Simulation summary

With r2SCAN-D4//ωB97X-D3(BJ), we obtain for the gas-phase dissociative electron attachment e⁻ + WHEt5 → WHEt4 + C2H5⁻ (remark: not checked against measurements) a 0 K thermochemical limit for the reaction of 1.83 eV. Calculations on MoCl5 on GaN(0001), top Ga atoms three-quarters OH-terminated and one-quarter H2O-terminated (coverage 0.95 per nm², reacted: split into MoOCl4 (with O from the surface, unbound) and Cl (on Ga), 1 Mo-Cl bond opened) with rev-vdW-DF2//r2SCAN+rVV10 (remark: not checked against measurements; the slab has an unscreened polarization field; the surface is metastable, as it has a lower form; other products may be lower) yield an energy of reactive adsorption from the gas phase, negative for exothermic adsorption of -2.08 eV. Calculations on interstitial Si near the interface of HfO2/SiO2 on Si(001) (0.4 Å into the amorphous SiO2 from interface 2, the first interface of SiO2 with HfO2, bonded to 3 O + 1 Si at charge +2, bonded to 3 O + 1 Si at charge 0) with TASK (remark: one site in one model; one charge is only metastable; includes a wider rearrangement of the stack; not converged with the cell's size; the same calculation in HSE06 missed its lab check) yield a thermodynamic charge-state transition energy (+2/0) from the top of the silicon valence band of 1.63 eV. Calculations on a surface Si atom (bonded to O and 2 Si, and to O of the adsorbate; 1.4 Å below the adsorbate-free surface's top heavy atom) beside reacted HCHO (inserted into a surface Si-Si bond) on OH/H-terminated Si(100)-(2×1) (one of each per dimer, all OH on the same side of the dimer row) (coverage = 0.85/nm2) with r2SCAN ΔSCF on r2SCAN+rVV10 geometries (remark: the surface is metastable, as it has a lower form; other products may be lower) yield a binding energy E_b of the silicon 2p3/2 level with respect to the vacuum level of the surface without adsorbates (calibrated to one measured line) of 105.26 eV, a Si 2p3/2 binding energy shift relative to the substrate peak of 1.69 eV, an initial-state component of the Si 2p3/2 binding energy shift with respect to the substrate line of 0.90 eV and a screening component of the substrate-referenced silicon 2p3/2 binding-energy shift of 0.79 eV. Calculations on the band of the bend of OH bonded to two Zr (the highest in wavenumber of 4 such; 4 modes per cell) on hydroxylated monoclinic ZrO2(001) (bridging OH density 7.5 nm⁻²) (1.1 nm² per periodic cell) with r2SCAN+rVV10 (remark: such values missed their lab check in r2SCAN+rVV10) yield a harmonic band position averaged over modes with intensities as weights of 1036 1/cm and a harmonic frequency with H replaced by D of 750 1/cm. Calculations on a C atom (bonded to 3 H and Al; one of 2 alike) of intact adsorbed AlHMe2 on Ru(0001), with a full layer of H in fcc hollows (coverage 0.99 per nm²) with PBEsol ΔSCF on r2SCAN+rVV10 geometries (remark: not checked against measurements; a bond of the surface opens) yield a core-level C 1s binding-energy shift (relative to C bonded to 3 H and Al in gaseous AlHMe2, after adding the adsorbate-free surface's work function) of -1.81 eV. With DFT-r2SCAN, we obtain for an H atom (neighbours Ga at 1.67 Å (which has 4 O), Zn at 1.75 Å (3 O); nearest O at 2.75 and 2.92 Å) at an O vacancy holding one H (charge 0; as H on metal; the missing O was bonded to 2 Ga and 1 Zn; nearest metals Zn at 1.7 Å, Ga at 2.1 Å, Ga at 2.1 Å, Ga at 3.4 Å and Zn at 3.4 Å) in amorphous Ga-Zn-O with Ga:Zn = 1:2 (remark: not checked against measurements; a learned potential made the glass; it may ionize in a larger cell; this form is never the stable one in HSE06) an isotropic hyperfine coupling a_iso(¹H) of 54.5 MHz, a weakest principal hyperfine coupling to the hydrogen-1 nucleus of 46.1 MHz, a ¹H HFCC (intermediate-magnitude principal component) of 47.5 MHz and a largest-magnitude eigenvalue of the ¹H hyperfine matrix of 69.8 MHz. Calculations on the reaction ZrH2* + F* + H2(g) → ZrH3* + HF(g) at a top Zr atom (originally bonded to 6 F) on amorphous ZrF4 (1.39 nm² cell) with RPBE//r2SCAN+rVV10 (remark: not checked against measurements; one site of one small amorphous model) yield a reaction energy of the ligand uptake step of 1.48 eV. With DFT-HSE06, we obtain for an O vacancy with added 2 F near the interface of monoclinic HfO2(001) on amorphous SiO2 (2.5 Å into the monoclinic HfO2 from interface 1) (remark: one site in one model; shallow levels aren't counted) a stable charge state (E_F at VBM of monoclinic HfO2) of 2 e and a lowest-formation-energy charge state for E_F at the conduction band edge of m-HfO2 of 0.00 e. Calculations on the reaction Ti(N(CH3)2)4* + H* → Ti(N(CH3)2)3* + HN(CH3)2* on Si-terminated C54-TiSi2(111) precovered with 13.2 H per nm² (slab cell with a surface area of 1.82 nm²) with optB88-vdW//rev-vdW-DF2 (remark: the same calculation in rev-vdW-DF2 missed its lab check on clean surfaces' barriers; the surface itself rearranges; the layer rearranges into a lower form than its reference; the layer has a lower arrangement that the search missed; the search may have missed a lower arrangement of the layer; may include a further rebuilding of the surface) yield a barrier height from the separately adsorbed reactants of 2.04 eV. With DFT-r2SCAN, we obtain for a free-standing 0.64 nm diameter [001] nanowire of Cu3Al in Pmmn (with the a axis shorter than b, 12 atoms per repeat, as Al3Cu9) (remark: partly reconstructed from the ideal cut; another spin state competes) a Fermi-level DOS per atom of 0.541 states/(eV atom). Calculations on a shorted capacitor of polar (Pca21) Hf0.5Zr0.5O2 (001) between Ti-ended TiN(111) electrodes (8 cation planes thick, ordered alloy, rock-salt TiN strained to fit the film, abrupt single-domain model, polarization counted from cubic fluorite, with Ru in place of the metal of the electrode's first plane at its top interface, polarized toward the top interface, at the interface that the polarization points away from) with r2SCAN+rVV10 (remark: not checked against measurements) yield an area-normalised count of contacts from film oxygen to electrode titanium of 22.7 per nm², a d_min(O_film–Ti_electrode) of 2.06 Å, an average length of interfacial contacts between O atoms of the film and Ti atoms of the electrode of 2.15 Å, an area-normalised count of contacts from film zirconium to electrode titanium of 13.9 per nm², a d_min(Zr_film–Ti_electrode) of 2.96 Å and an average length of interfacial contacts between Zr atoms of the film and Ti atoms of the electrode of 3.51 Å. With DFT-r2SCAN, we obtain for a free-standing (110) slab, 1.13 nm thick, of CoSi2 (cobalt disilicide) in Fm-3m (slab of 6 atomic layers, ordered H adlayer (5 atoms/nm²) on the top surface) (remark: this method missed its lab check on elements' work functions) a WF (avg. of top and bottom faces) of 4.93 eV. With DFT-r2SCAN, we obtain for Nb_Si at an a-type edge threading dislocation in SiC (silicon carbide) in P63mc (4H stacking, [0001] line with b = 1/3⟨11-20⟩, glide on (1-100), lowest-energy reconstruction found for the core, single defect per 10.1 Å length of dislocation) a Nb nearest-neighbour distance at the dislocation core (q = 0) of 1.93 Å, a q_Löwdin(Nb) at the dislocation core, defect charge q = 0 of 1.07 e, a local magnetic moment of Nb at the dislocation core, charge state 0 (Hirshfeld partitioning) of 0.16 μB, a distance r from the core center, most stable site, charge state 0 of 0.8 Å and a percentage excess in Voronoi volume, in the pristine core, at its preferred site in charge state 0 of 36.3 %. With HSE06 on r2SCAN geometries, we obtain for an In atom (bonded to 6 O; 3.68 Å from the defect) at interstitial H (charge -1; as H on metal; nearest metals Ga at 1.6 Å, In at 2.1 Å, Ga at 2.8 Å, Ga at 2.8 Å and Ga at 2.8 Å) in amorphous In-Ga oxide (In:Ga = 1:2) (remark: such values missed their lab check, which had only other elements; a learned potential made the glass; usually not the lowest form at this charge; the sign means little, as η is near 1) a C_Q(¹¹⁵In) of 126 MHz. With r2SCAN+rVV10, we obtain for the reaction In-O + NH3 → In-NH2 + H-O of one molecule with one In-O bond in amorphous phase of InGaZnO4 (at one 2.14 Å bond picked as typical, with the attacked In bonded to 6 O, and the leaving O to 1 Ga and 2 In at angles of 120° and 131° to the bond, before the molecule comes) (remark: a learned potential made the glass) a Bader charge on the attacked In atom of 1.94 e and a net Bader charge on the departing O of -1.29 e. Calculations on the (Ca_Al–Ca_Al) defect complex in AlN (aluminum nitride) (charge +1, spin 3/2, about C1 symmetry, nucleus: N with 3 Al at 1.90 to 1.95 Å and 1 Ca at 2.19 Å, 3.46 Å from the atom with the most spin) with DFT-HSE06 (remark: the ground state is unsure) yield a ¹⁴N isotropic hyperfine coupling constant of 8.18 MHz, a ¹⁴N anisotropic hyperfine constant b (A∥ = a + 2b) of 11.9 MHz, a quadrupolar coupling constant C_Q for nitrogen-14 of 4.98 MHz, an EFG asymmetry (V_xx − V_yy)/V_zz of 0.03, an atomic spin population (Voronoi partitioning) of 0.745 electrons and an integrated s spin density inside the atomic PAW sphere of 0.018 electrons. With LAK on r2SCAN geometries, we obtain for rutile GeO2 (P42/mnm) containing 2.2×10²¹ cm⁻³ substitutional W on Ge sites (6.25% site fraction) (periodic array of neutral dopants, undoped r2SCAN lattice, site symmetry mmm, no SOC) (remark: not checked against measurements; another form is close in energy, and other methods may prefer it) a W share of the CB edge of 0.9 % and a minority-minus-majority spin splitting of the conduction band minimum (CBM) of 0.033 eV. Calculations on an O atom (bonded to 2 Ga and 2 Zn; 3.24 Å from the defect) at an O vacancy holding one H (charge +1; as H on metal; the missing O was bonded to 2 Ga and 1 Zn; nearest metals Ga at 1.8 Å, Zn at 2.1 Å, Ga at 2.8 Å, Zn at 2.9 Å and Ga at 3.2 Å) in amorphous Ga-Zn oxide (Ga:Zn = 1:1) with DFT-r2SCAN (remark: such values missed their lab check; a learned potential made the glass) yield a ¹⁷O quadrupolar coupling constant C_Q of 3.83 MHz and an electric-field-gradient (EFG) asymmetry η of 0.89. With DFT-r2SCAN, we obtain for Ag migration by the vacancy mechanism in MoC in P-6m2 (on C's site, paired with a vacancy of C) a silver Bader net charge in the minimum-energy state of -0.32 e, a magnetic moment of Ag in the lowest-energy state of 0 μB, a ΔV_rel (ground state) of 12.8 Å3, a shortest Ag–Mo interatomic distance in the most stable configuration of 2.39 Å and a shortest Ag–C interatomic distance in the most stable configuration of 2.45 Å. Calculations on an O atom (bonded to 1 Ga and 3 Zn; 2.95 Å from the defect) at an O vacancy holding one H (charge -1; as H on metal; the missing O was bonded to 2 Ga and 1 Zn; nearest metals Ga at 1.5 Å, Ga at 1.6 Å, Zn at 2.0 Å, Ga at 3.5 Å and Zn at 3.5 Å) in amorphous phase of In-Ga-Zn-O with 1:3:2 cation stoichiometry with LAK on r2SCAN geometries (remark: such values missed their lab check; a learned potential made the glass; metals trap two of the electrons, and in HSE06 such forms are almost never as stable as charge +1; the sign means little, as η is near 1) yield a ¹⁷O quadrupolar coupling constant C_Q of 3.23 MHz. With r2SCAN with HSE06 band edges, we obtain for the point defect Co_i in ordered In0.25Al0.75P in P-43m (ordered alloy, under the most favorable growth conditions for the defect, Δμ_Co = -0.33 eV relative to the elemental phase) (remark: a lower state may be missing; an unsure finite-size correction; not checked against measurements) a defect formation energy of the +3 charge state for E_F at the valence band edge of 0.77 eV. Calculations on a Zn atom (bonded to 4 O; 3.32 Å from the defect) at an O vacancy (charge +2; the missing O was bonded to 3 In; nearest metals In at 2.2 Å, In at 2.4 Å, In at 2.7 Å, Ga at 2.8 Å and Zn at 3.3 Å) in amorphous phase of In-Ga-Zn-O with 2:3:1 cation stoichiometry with LAK on r2SCAN geometries (remark: such values missed their lab check; a learned potential made the glass; the sign means little, as η is near 1) yield an electric quadrupole interaction constant C_Q(⁶⁷Zn) of 23.6 MHz. With LAK on r2SCAN geometries, we obtain for an O atom (bonded to 2 In and 2 Zn; to 1 In and 2 Zn without the defect; 2.81 Å from the defect) at an O vacancy holding one H (charge +1; as H on metal; the missing O was bonded to 2 In and 2 Zn; nearest metals Zn at 1.5 Å, In at 2.2 Å, In at 2.3 Å, Zn at 2.3 Å and Zn at 3.4 Å) in amorphous In-Ga-Zn oxide (In:Ga:Zn = 3:1:1) (remark: such values missed their lab check; a learned potential made the glass) a ¹⁷O quadrupolar coupling constant C_Q of 3.42 MHz. Calculations on NaCl in Fm-3m (in tension along [110], other stresses relaxed) with DFT-r2SCAN (remark: past the first instability in r2SCAN) yield a minimum phonon frequency over q-points commensurate with a small supercell at a tensile strain of 22.5% (excluding acoustic modes at Γ, imaginary given as negative) of -1.21 THz and a minimum phonon frequency over q-points commensurate with a small supercell at a tensile strain of 25% (excluding acoustic modes at Γ, imaginary given as negative) of -2.00 THz. Calculations on Ru on Al's site in Mo3Al in Pm-3n with DFT-r2SCAN yield a q_Bader(Ru) of -0.90 e, a μ(Ru) of 0 μB, a defect relaxation volume of 1.2 Å3 and a minimum Ru-Mo distance of 2.76 Å. Calculations on rock salt AlN with Be on 8.33% of the cation sites and Sn on 8.33% of the cation sites (stress-free, one quasi-random Al40Be4Sn4N48 cell) with HSE06 on r2SCAN+rVV10 geometries (remark: the same calculation in r2SCAN+rVV10 missed its lab check) yield an energy relative to the wurtzite-type (B4) structure of 364.5 meV per formula unit. Calculations on Sn (tin) in I41/amd (white-tin structure type, loaded in tension along [001], other stresses relaxed) with DFT-r2SCAN yield an ε_trans along [100] at ε_axial = +1% of -0.3 % and an ε_trans along [100] at ε_axial = +2.5% of -0.6 %. With r2SCAN+rVV10, we obtain for the band of the antisymmetric C-H stretch of CH3 bonded to C (2 modes per cell) at the reacting site after the step O-H* + Ru(EtCp)(dmpd) → O-Ru(EtCp)* + Hdmpd (dmpd = 2,4-dimethylpentadienyl) on hydroxylated m-HfO2(-111) (2.3 terminal OH and 2.3 μ-OH per nm²) (1.3 nm² per periodic cell) (remark: not checked against measurements; the product may have lower forms) an infrared intensity per cell for polarization perpendicular to the surface of 1.6 km/mol. With rev-vdW-DF2//r2SCAN+rVV10, we obtain for O2 on the α-Al2O3(1-102) facet, hydroxylated with 4.1 terminal and 4.1 bridging OH per nm² (not dissociated, surface concentration 0.82E14 cm-2) (remark: not checked against measurements) an adsorption energy (negative if bound) of -0.15 eV. With DFT-r2SCAN, we obtain for (Li, Ga)-codoped w-ZnO with Li on 25% and Ga on 25% of cation sites (stress-free, single Zn24Li12Ga12O48 special quasirandom structure, lowest-barrier path found without constraints for polarization reversal in 48 formula units) (remark: not checked against measurements) a polarization switching barrier of 42.7 meV per formula unit. With DD-RSH-CAM, we obtain for the point defect C_Si in zircon (ZrSiO4) (remark: this charge state isn't settled) a closest carbon–oxygen distance, charge state -2 of 1.39 Å and an off-center distance of the C dopant, charge state -2 of 1.26 Å.